Q: What does HISS give for a technetium atom occupying an aluminum lattice site (Tc(Al)) in alpha-aluminum oxide in R-3c (spin-polarized, total moment 3 μB at charge state +1 and 2 μB at charge state 0)?
A: The ΔQ (+1/0) is 0.94 amu^½ Å and the largest shift in atomic position between the relaxed +1 and 0 charge states is 0.08 Å.

Task: estimate the r2SCAN on r2SCAN+rVV10 geometries result for a surface O atom (bonded to Si, and to Cu of the adsorbate; 0.3 Å below the adsorbate-free surface's top heavy atom) beside the adsorbed product of the step O-Cu(hfac)* + N2H4 → O-Cu(NHNH2)* + Hhfac (earlier: Cu(hfac)2 binds at O-H and loses hfac as Hhfac) on silanol-terminated SiO2 (α-cristobalite, (101) face) with 4.9 single ≡Si–OH sites per nm² (at a coverage of 0.61/nm²) (remark: the product may have lower forms).
Answer: ground-state partial charge on O from Bader analysis -1.46 e and q_Bader(O) with the core hole (hole charge included) -0.84 e

Task: estimate the HSE06 on r2SCAN geometries result for an In atom (neighbours O at 2.03, 2.05, 2.07 and 2.07 Å; nearest metal Zn at 3.27 Å; 2.26 Å from the defect) at an O vacancy (charge +2; the missing O was bonded to 2 In, 1 Ga and 1 Zn; nearest metals Ga at 2.1 Å, In at 2.3 Å, Zn at 2.6 Å, In at 3.1 Å and Zn at 3.3 Å) in amorphous In-Ga-Zn oxide (In:Ga:Zn = 1:2:1) (remark: such values missed their lab check, which had only other elements; a learned potential made the glass).
Answer: ¹¹⁵In quadrupole coupling C_Q (eQV_zz/h) -192 MHz and quadrupolar asymmetry parameter ηQ 0.25

Task: estimate the r2SCAN+rVV10//rev-vdW-DF2 result for the reaction Al(hfac)* → Al* + hfac* on Al-terminated θ-CuAl2(001) precovered with 8.2 F per nm² (1.83 nm² cell, hfac: hexafluoroacetylacetonate) (remark: the same calculation in rev-vdW-DF2 missed its lab check on clean surfaces' barriers; the barrier may be too high, as the path starts above the reactants' lowest state; the surface itself rearranges; the layer rearranges into a higher form than its reference, and a lower one may exist; may include a further rebuilding of the surface; the clean surface's cell may differ in width; it binds differently on the clean surface).
Answer: difference in gas-referenced transition-state energy between the covered and clean surfaces (covered − clean) 1.23 eV

Task: estimate the rev-vdW-DF2 result for an ordered monolayer of the thiol C6H5F9S (R-SH → RS* + H*, R = 1H,1H,2H,2H-perfluorohexyl, H* on a surface anion) on bare rutile TiO2(110) (2.61 molecules per nm², 1 per cell) (remark: not checked against measurements; sensitive to the slab's thickness).
Answer: grafting energy per molecule from the vapour onto the ungrafted surface (favourable when negative) -1.27 eV and reaction energy per unit area relative to the uncoated surface and gas-phase molecules (negative = favorable) -3.3 eV/nm²

Task: estimate the ωB97M-V//ωB97X-D3(BJ) result for the metathesis reaction SiHCl3 + In(CH3)3 → SiHCl2CH3 + In(CH3)2Cl in the gas phase (remark: not checked against measurements).
Answer: activation enthalpy at 298 K relative to the separated reactants on the singlet surface 73.4 kJ/mol

Task: estimate the HSE06 ΔSCF on r2SCAN geometries result for Y on Hf's site next to a vacancy of O in HfZrO4 in Pc (polar orthorhombic phase, Hf and Zr in alternate (001) planes, charge -1, on the O site with 2 Hf at 2.12 to 2.24 Å and 2 Zr at 2.15 to 2.26 Å, atom: Hf with 6 O at 2.04 to 2.28 Å, 2.3 Å from the defect) (remark: such values missed their lab check, which had only other elements; the frozen core may make Hf's shifts 10 to 20% too large).
Answer: Hf 4f core-level binding energy shift from the defect-free crystal -0.79 eV

Q: What does DFT-HSE06 give for V_As+Cl near the interface of Al2O3 and As-terminated In0.5Ga0.5As(001) (d = 1.1 Å into In0.5Ga0.5As, interface 1: upper As-term. In0.5Ga0.5As(001)/Al2O3) (remark: one site in one model; a metastable level; the glass itself may hold the carrier; includes a wider rearrangement of the stack; its depth differs with its charge; this method missed its lab check)?
A: The thermodynamic charge transition level ε(+1/0) referenced to the In0.5Ga0.5As valence band maximum is 0.49 eV.

Q: What does DFT-r2SCAN give for rutile-phase GeO2 (space group P42/mnm) with 6.25% of the Ge atoms replaced by Mo (2.2×10²¹ cm⁻³) (periodically doped with neutral impurities, r2SCAN cell parameters from before doping, excluding SOC) (remark: not checked against measurements)?
A: The calculated mean E − E_VBM of the second-lowest majority-spin Mo d level in the gap is 2.05 eV, the calculated bottom of the second-lowest majority-spin Mo d level in the gap (above the valence band edge) is 1.97 eV, the calculated top of the second-lowest majority-spin Mo d level in the gap (above the valence band edge) is 2.11 eV, the filling of the second-lowest in-gap Mo d level (majority spin) is 100 % and the share on Mo of the second-lowest majority-spin Mo d level in the gap is 69 %.

Task: estimate the DD-PBE0 on HSE06 geometries result for Ir on Ga's site in wurtzite GaN in P63mc (charge 0, spin 1, about Cs symmetry, nucleus: Ga with 4 N at 1.93 to 1.95 Å, 3.15 Å from the atom with the most spin, mean of 2 alike).
Answer: ⁶⁹Ga quadrupole coupling constant -5.58 MHz and integrated spin magnetization in the atom's Voronoi volume 0.018 electrons

Task: estimate the r2SCAN ΔSCF result for an O atom (neighbours Ga at 1.84 Å (which has 4 O), Ga at 1.88 Å (4 O), Ga at 1.98 Å (5 O), In at 2.53 Å (6 O); 2.4 Å from the defect) at an O vacancy (charge +2; the missing O was bonded to 1 In, 2 Ga and 1 Zn; nearest metals In at 2.1 Å, Zn at 2.3 Å, Ga at 2.4 Å, Ga at 2.4 Å and In at 2.8 Å) in amorphous In-Ga-Zn-O (In:Ga:Zn = 1:3:2) (remark: not checked against measurements; a learned potential made the glass; without the cell's charged background, about 0.2 eV higher per unit of positive charge).
Answer: O 1s chemical shift in binding energy, referenced to the average of all O sites in the defect-free film 0.78 eV

Q: What does DFT-r2SCAN give for a scandium–oxygen defect pair (Sc(Si)–O(C)) in 4H-silicon carbide (4H polytype, charge -1, on the C site with 4 Si at 1.88 to 1.90 Å and the Si site with 4 C at 1.88 to 1.89 Å, atom: Sc with 1 O at 2.11 Å and 3 C at 2.12 to 2.28 Å, part of the defect)?
A: The ground-state q_Bader(Sc) is 1.71 e.

Q: What does LAK on r2SCAN geometries give for an O atom (bonded to 3 Ga; 3.07 Å from the defect) at an O vacancy (charge 0; the missing O was bonded to 3 Ga; nearest metals Ga at 1.5 Å, Ga at 1.6 Å, Ga at 2.2 Å, Ga at 3.1 Å and Zn at 3.5 Å) in amorphous Ga-Zn mixed oxide with a molar Ga-to-Zn ratio of 5:1 (remark: such values missed their lab check; a learned potential made the glass)?
A: The ¹⁷O quadrupole coupling C_Q (eQV_zz/h) is 4.45 MHz.

Q: What does DFT-r2SCAN give for CoAl (cobalt aluminide) in Pm-3m (under [100] uniaxial tensile stress) (remark: run without spin, though a magnetic state lies lower at the highest stress)?
A: The transverse strain along [010] at 15% tensile strain is -4.2 %, the transverse strain along [010] at 17.5% tensile strain is -5.0 %, the transverse strain along [010] at 20% tensile strain is -5.7 %, the transverse strain along [010] at 22.5% tensile strain is -6.4 % and the transverse strain along [010] at 25% tensile strain is -7.0 %.

Q: What does r2SCAN+rVV10//rev-vdW-DF2 give for Mo((CH3)3CN)(N(CH3)2)2 adsorbed on Si-terminated Mo5Si3(110) (remark: the same calculation in rev-vdW-DF2 missed its lab check)?
A: The formation energy (reference phases: Mo(s), CH4(g), NH3(g), H2(g)) is 5.90 eV.

Task: estimate the DFT-HSE06 result for a vacancy–silver defect pair (V(Zn)–Ag(Zn)) in wurtzite zinc oxide (charge +1, spin 1, about C1 symmetry, nucleus: O with 1 Ag at 1.89 Å and 2 Zn at 1.92 to 1.93 Å, 3.67 Å from the atom with the most spin) (remark: the ground state is unsure).
Answer: a_iso(¹⁷O) 0.44 MHz, A_dip(¹⁷O) (A∥ = A_iso + 2A_dip) 6.50 MHz, eQV_zz/h at the ¹⁷O nucleus -10.1 MHz, electric field gradient asymmetry parameter 0.60, integrated spin magnetization in the atom's Voronoi volume -0.014 electrons and integrated p spin density inside the atomic PAW sphere -0.011 electrons

Q: What does ωB97X-D3(BJ) give for the metathesis reaction RuHF4 + SiH4 → RuH2F3 + SiH3F in the gas phase?
A: The new Si–F bond length in the second product is 1.61 Å, the Mayer bond order of the new Si-F bond in the second product is 1.06 and the q_Hirshfeld(Si) in product 2 is 0.43 e.

Q: What does r2SCAN+rVV10 give for the TiO2-terminated (001) surface of tetragonal SrTiO3, bare before adsorbing 7.4 HCl per nm² (1.21 nm^2 surface supercell) (remark: a rebuilt layer, which a real surface needn't reach)?
A: The total number of ruptured back bonds in the cell is 8.

Task: estimate the DFT-r2SCAN result for an extra Ti atom in amorphous HfAl2O5 (mean over cells' lowest sites) (remark: not checked against measurements; a learned potential made the glass; an electronic state is unsure).
Answer: transition level ε(3+/0) measured from the VBM 3.72 eV

Q: What does ωB97M-V//ωB97X-D3(BJ) give for the gas-phase abstraction ScCp2Cl + SiCl3 → ScCp2 + SiCl4?
A: The Eckart transmission coefficient for the highest-energy transition state at 100 °C is 1, the Eckart transmission coefficient for the highest-energy transition state at 200 °C is 1, the Eckart transmission coefficient for the highest-energy transition state at 300 °C is 1 and the Eckart transmission coefficient for the highest-energy transition state at 400 °C is 1.

Q: What does DFT-r2SCAN give for diffusion of the interstitial O along the coincidence interface of tetragonal MoSi2(110) with Ru(0001) (7:19 lattice match, 4.2° rotation, strains of 1.6% and 1.3% in Ru) (remark: this method missed its lab check; an idealized interface)?
A: The E_seg relative to the same defect in bulk MoSi2 (negative = bound) is -1.77 eV.

Task: estimate the HSE06 on r2SCAN+rVV10 geometries result for monoclinic ZrO2 (P21/c) alloyed with La and W at 6.25% and 3.12% of the metal sites, respectively (fully relaxed Zr29La2WO64 supercell, one special quasi-random structure) (remark: not checked against measurements).
Answer: energy above the polar orthorhombic phase (Pca2_1) -39.0 meV per formula unit

Q: What does DFT-PBEsol give for Sn migration by the interstitial mechanism in CaF2 in Fm-3m (path: the lowest for long-range travel, charge +2) (remark: depends on the cell's size; a rival form or path lies close; not checked against measurements)?
A: The volume of migration, defined as +∂Em/∂p is 4.9 Å³, the slope of migration energy vs. tensile biaxial strain in the (001) plane is -38 meV/%, the min. dE_m/dε over orientations (uniaxial stress ∥ [110], tensile ε > 0) is -49 meV/% and the upper limit over orientations of the slope of hopping barrier versus tensile strain, uniaxial loading along [110] is 30 meV/%.

Q: What does HSE06 on r2SCAN geometries give for an In atom (bonded to 6 O; 3.64 Å from the defect) (the lower in coupling of 2 such) at an O vacancy (charge 0; the missing O was bonded to 3 In; nearest metals In at 1.6 Å, In at 1.9 Å, In at 2.1 Å, In at 3.6 Å and In at 3.6 Å) in amorphous In-Zn oxide (In:Zn = 5:1) (remark: such values missed their lab check, which had only other elements; a learned potential made the glass)?
A: The ¹¹⁵In quadrupole coupling C_Q (eQV_zz/h) is 134 MHz.